Simulation summary

Within r2SCAN+rVV10, the etch step (*N)2(*NH)GaBr → the surface without it + GaBr(g) (GaBr leaving; once the site has reacted with 1 HBr) on (10-10) face of GaN with no preadsorbed species (in-plane cell area of 0.99 nm²) (remark: not checked against measurements; it's only for a move to another site) is found to have a reaction energy, products adsorbed (before desorption) of 3.48 eV.

Within PW6B95-D3(BJ)//ωB97X-D3(BJ), the silyl-transfer reaction MoOCl3 + SiH2Cl2 → MoO(SiHCl2)Cl2 + HCl in the gas phase (remark: not checked against measurements) is found to have an enthalpy of reaction at 298 K of 58.1 kJ/mol.

Within r²SCAN, interstitial Ge near the interface of HfO2/SiO2 on Si0.75Ge0.25(001) strained to Si (0.3 Å into the Si0.75Ge0.25 from interface 4, the lower (001) face of Si0.75Ge0.25 against SiO2, bonded to 3 Ge + 2 Si at charge +2, bonded to 1 Ge + 1 H + 1 Si at charge -1) (remark: one site in one model; shallow levels aren't counted; the defect moves or rebonds away from this site) is found to have a thermodynamically stable charge state for all Fermi levels in the Si0.75Ge0.25 gap of 0.00 e.

Within r2SCAN ΔSCF on HSE06 geometries, a Si atom (bonded to 1 H at 1.51 Å, 1 O at 1.68 Å and 2 Si at 2.32 to 2.35 Å; bonded to the added H; 0.3 Å into the Si from the interface) at interstitial H (charge -1; 1.1 Å into the amorphous SiO2 from the interface) in a stack of SiO2/Si(110) interface (remark: atoms' shifts narrowly missed their lab check; one small model of the interface; the frozen core made Si's shifts 12% too large in test molecules) is found to have a Si 2p core-level binding-energy shift ΔEB from the average peak position inside the pristine silicon of 0.17 eV.

the gas-phase reaction O3 → O2 + O was studied in a collision-limit estimate on CCSD(T)//PBE0-D3(BJ) with Lindemann falloff (remark: not checked against measurements; the program warned about an electronic state), where its decadic logarithm of the maximum rate coefficient in s⁻¹ at 300 °C in 100 Pa of N2 equals 0.1.

An In atom (bonded to 5 O; 2.77 Å from the defect) at interstitial H (charge +1; as a hydroxyl; nearest metals Ga at 2.2 Å, Ga at 2.5 Å, In at 2.7 Å, In at 2.8 Å and Ga at 2.8 Å) in a-In-Ga-O (cation ratio In:Ga = 2:1) was studied in r²SCAN (remark: not checked against measurements; a learned potential made the glass; without the cell's charged background, about 0.2 eV higher per unit of positive charge; with the core hole its sign may differ), where its In 1s BE shift (initial state only) vs. mean In BE of the defect-free film equals -0.14 eV and its initial-state contribution to the In 1s binding energy shift, referenced to the same atom with no defect present equals 0.09 eV.

Within RPBE//rev-vdW-DF2, the elementary step HCOOH(ad) → HCOO(ad) + H(ad) on acac-modified Ir(211) (ligand density 1.6 nm⁻²) (1.82 nm² cell, acac: acetylacetonate) (remark: the layer rearranges into a lower form than its reference; the layer has a lower arrangement that the search missed; counts from the reactant's rearranged layer; the top may be too high, as its layer is in a higher form than the reactant's; the search may have missed a lower arrangement of the layer) is found to have an Ea from the adsorbed reactant of 0.22 eV and an activation barrier for the back reaction starting from separately adsorbed products of 1.43 eV.

Within ωB97M-V//ωB97X-D3(BJ), the product complex of the gas-phase ligand exchange IrCl(CO)3 + Al(C2H5)3 → Ir(C2H5)(CO)3 + Al(C2H5)2Cl (singlet) (remark: not checked against measurements) is found to have an enthalpy change from the free reactants at 298 K of -139.2 kJ/mol.